Computed values

## uncovered (0001) face of ruthenium, surface Ru atom (bonded to 9 Ru, and to N of the adsorbate; 0.1 Å above the adsorbate-free surface's top heavy atom; one of 4 alike) beside intact adsorbed W(NtBu)2(NMe2)2, coverage 0.63 × 10¹⁴ cm⁻²
PBEsol ΔSCF on r2SCAN+rVV10 geometries results
remark: its lab check passed, but had no case like this; partly dissociated, with a bond stretched by over 18%; at best metastable, as a reacted form is lower
Ru 3d5/2 BE (vs. E_F, one-point calibration to experiment): 279.81 eV
binding energy offset of the ruthenium 3d5/2 photoemission peak from the substrate's own peak: -0.19 eV